DFT results

When Al3GaP3As (Amm2) is calculated with PET-OMat-S (machine-learned potential), the enthalpy of mixing ΔH_mix from the Amm2 end members Ga₄P₃As and Al₄P₃As is -3.374 meV atom⁻¹.
When orthorhombic ordered Al₀.₂₅Ga₀.₇₅P₀.₇₅As₀.₂₅ (Amm2) is calculated with GFN1-xTB (tight binding), the enthalpy of mixing ΔH_mix from the Amm2 end members Ga₄P₃As and Al₄P₃As is -31.80 meV atom⁻¹.